DFT results

Q: What does RPBE give for Zn on the Al site in CuAl₂ (space group I4/mcm, no. 140) (remark: not checked against measurements)?
A: The relative formation energy of Zn (most stable site = 0) under extreme Cu-rich conditions, at which a native defect forms at no energy cost is 0.00 eV, the relative formation energy of Zn (most stable site = 0) under extreme Al-rich conditions, at which a native defect forms at no energy cost is 0.43 eV and the relative formation energy of Zn (most stable site = 0) at chemical potentials midway between the two limits is 0.00 eV.

Task: estimate the PBEsol result for Zn on the Al site in RuAl (space group Pm3̄m, no. 221) (remark: not checked against measurements).
Answer: relative formation energy of Zn (most stable site = 0) under extreme Ru-rich conditions, at which a native defect forms at no energy cost 0.00 eV, relative formation energy of Zn (most stable site = 0) under extreme Al-rich conditions, at which a native defect forms at no energy cost 1.37 eV and relative formation energy of Zn (most stable site = 0) at chemical potentials midway between the two limits 0.23 eV

Task: estimate the RPBE result for Zn on the Co site in CoSi₂ (space group Fm3̄m, no. 225) (remark: not checked against measurements).
Answer: relative formation energy of Zn (most stable site = 0) under extreme Co-rich conditions, at which a native defect forms at no energy cost 0.61 eV, relative formation energy of Zn (most stable site = 0) under extreme Si-rich conditions, at which a native defect forms at no energy cost 0.00 eV and relative formation energy of Zn (most stable site = 0) at chemical potentials midway between the two limits 0.00 eV

Q: What does PBEsol give for Zn on Sc's site in Al3Sc (space group Pm-3m) (remark: not checked against measurements)?
A: The relative formation energy of Zn (most stable site = 0) under extreme Al-rich conditions, at which a native defect forms at no energy cost is 0.11 eV, the relative formation energy of Zn (most stable site = 0) under extreme Sc-rich conditions, at which a native defect forms at no energy cost is 3.48 eV and the relative formation energy of Zn (most stable site = 0) at chemical potentials midway between the two limits is 1.79 eV.